Calculations on InRh3 (I4/mmm) with N12 yield a density of states within about 0.4 eV of the Fermi energy of 1.080 states/eV per atom.
With vdW-DF-C09, we obtain for a neutral O vacancy (next to 1 Sn) in Sn3SrBa4O12 (Im-3m) (40-atom cell) a density of states within about 0.4 eV of the Fermi energy of 0.622 states/eV per atom.
With BEEF-vdW, we obtain for RhGa4Al (I4/mcm) a density of states within about 0.4 eV of the Fermi energy of 0.385 states/eV per atom.
Calculations on substitutional Zr on the Sc site (next to 3 La and 9 Sc) in Sc3La2 (R-3m) (1 in 21) with r²SCAN yield a density of states within about 0.4 eV of the Fermi energy of 1.296 states/eV per atom.
With r2SCAN+D3(BJ)-ATM, we obtain for Sr2Zn2GeSn (P-6m2) a density of states within about 0.4 eV of the Fermi energy of 0.256 states/eV per atom.
With PBEsol, we obtain for IrSr2BaO6 (C2/m) (remark: doubtful: two programs disagree under PBEsol) a density of states within about 0.4 eV of the Fermi energy of 0.346 states/eV per atom, a degree of spin polarisation around EF of 34.81 % and a mixing energy relative to Ba3IrO6 and Sr3IrO6 in the C2/m structure of 54.97 meV atom⁻¹.
Calculations on substitutional vanadium on the Cr site (next to 1 Cr, 1 Se and 5 Te) in Cr5Te6Se2 (C2/m) (1 in 10) with r²SCAN yield a density of states within about 0.4 eV of the Fermi energy of 0.343 states/eV per atom, a degree of spin polarisation around EF of 59.29 %, a total spin moment per cell of 27.67 μB and a maximum site-projected spin moment of 3.324 μB.
With HSE06, we obtain for Pd3Pt4 (Immm) a density of states within about 0.4 eV of the Fermi energy of 1.232 states/eV per atom.
With r2SCAN+D3(BJ), we obtain for a neutral B interstitial in Pd2In (C2/m) (36-atom cell) a density of states within about 0.4 eV of the Fermi energy of 0.325 states/eV per atom.
Calculations on a neutral Ga vacancy in FeInGaO4 (Imma) (28-atom cell) with PBEsol yield a density of states within about 0.4 eV of the Fermi energy of 0.299 states/eV per atom, a degree of spin polarisation around EF of -44.02 %, a total spin moment per cell of 18.93 μB and a maximum site-projected spin moment of 3.756 μB.
With rev-vdW-DF2, we obtain for AlIr7 (Fm-3m) a density of states within about 0.4 eV of the Fermi energy of 0.817 states/eV per atom.
With LDA+SOC, we obtain for a neutral Mg-on-Al antisite defect (site 2 of 4) in Al8LaMg3 (P3) (36-atom cell) a density of states within about 0.4 eV of the Fermi energy of 0.446 states/eV per atom.
Calculations on substitutional Sn on the Sb site in PdCa6Sb2 (P-62m) (16.7% Sn) with LDA yield a density of states within about 0.4 eV of the Fermi energy of 0.641 states/eV per atom.
With HSE06, we obtain for substitutional Zn on the Al site (next to 8 Al and 4 W) in Al5RuW2 (P4/mmm) (1 in 20) a density of states within about 0.4 eV of the Fermi energy of 0.422 states/eV per atom.
With optB86b-vdW, we obtain for CuAu (Pm-3m) a density of states within about 0.4 eV of the Fermi energy of 0.279 states/eV per atom.
Calculations on a neutral Hf-on-vanadium antisite defect in a sheet of V2TiHfSe8 (36-atom cell) with HSE06 yield a density of states within about 0.4 eV of the Fermi energy of 0.176 states/eV per atom.
Calculations on substitutional Y on the Ti site in B2 RuTi (Pm-3m) (1 in 16) with BEEF-vdW yield a density of states within about 0.4 eV of the Fermi energy of 0.323 states/eV per atom.
Calculations on substitutional Cu on the Ru site (8-fold site) in Al4CoRhRu2 (R3m) (1 in 8) with AM05 yield a density of states within about 0.4 eV of the Fermi energy of 0.428 states/eV per atom, a degree of spin polarisation around EF of -1.59 % and a maximum site-projected spin moment of 0.137 μB.
Calculations on substitutional O on the N site in Sc8C4N (R-3m) (1 in 4) with r²SCAN (remark: doubtful: the average over energy may be far from the value at the Fermi level itself, and can even change the other way) yield a density of states within about 0.4 eV of the Fermi energy of 0.500 states/eV per atom.
With LDA, we obtain for CoCu3In6 (P3m1) a density of states within about 0.4 eV of the Fermi energy of 0.330 states/eV per atom.
Calculations on Zn substituting for Al (next to 3 Cu and 3 Pt) in Pt2NiCuAl6 (P3m1) (1 in 24) with HSE06 yield a density of states within about 0.4 eV of the Fermi energy of 0.170 states/eV per atom.
With PBEsol+SOC, we obtain for ZnCoHfSc (P4mm) a density of states within about 0.4 eV of the Fermi energy of 0.767 states/eV per atom and a maximum on-site orbital magnetic moment (absolute value) of 0.024 μB.
With PBEsol, we obtain for substitutional Ni on the Cr site in AuPd2Cr (P4/mmm) (1 in 8) (remark: doubtful) a density of states within about 0.4 eV of the Fermi energy of 1.003 states/eV per atom, a degree of spin polarisation around EF of 65.64 %, a total spin moment per cell of 21.27 μB and a maximum site-projected spin moment of 3.161 μB.
Calculations on RhHfAs (Pnma) with optB86b-vdW (remark: doubtful) yield a density of states within about 0.4 eV of the Fermi energy of 0.254 states/eV per atom.
With HSE06, we obtain for substitutional Hf on the Ir site in L12 Ir3Nb (1 in 24) a density of states within about 0.4 eV of the Fermi energy of 0.286 states/eV per atom.
With r²SCAN, we obtain for substitutional Ge on the In site in InTe (Fm-3m) (1 in 16) a density of states within about 0.4 eV of the Fermi energy of 0.416 states/eV per atom.
Calculations on Al3Pt2 (P-3m1) with PBEsol+SOC yield a density of states within about 0.4 eV of the Fermi energy of 0.185 states/eV per atom.
With HSE06, we obtain for the neutral B self-interstitial in MnMo4B2Si (Fmmm) (32-atom cell) (remark: not the ground state) a density of states within about 0.4 eV of the Fermi energy of 0.379 states/eV per atom, a degree of spin polarisation around EF of 14.98 %, a total spin moment per cell of 11.86 μB and a maximum site-projected spin moment of 3.332 μB.
Calculations on La2RhBi4 (P-4m2) with r2SCAN+SOC yield a density of states within about 0.4 eV of the Fermi energy of 0.684 states/eV per atom.
Calculations on substitutional Li on the Ga site (site 3 of 3) in AlGa4Au3Y2 (C222) (1 in 12) with r²SCAN yield a density of states within about 0.4 eV of the Fermi energy of 0.369 states/eV per atom.
With PBEsol, we obtain for the neutral H interstitial in Fe2Lu (P6_3/mmc) (36-atom cell) a density of states within about 0.4 eV of the Fermi energy of 0.979 states/eV per atom, a degree of spin polarisation around EF of -2.09 %, a total spin moment per cell of 32.12 μB and a maximum site-projected spin moment of 1.706 μB.
Calculations on a neutral Ta vacancy in WNb2TaS8 (P-6m2) (48-atom cell) with GFN1-xTB (tight binding) yield a density of states within about 0.4 eV of the Fermi energy of 0.686 states/eV per atom.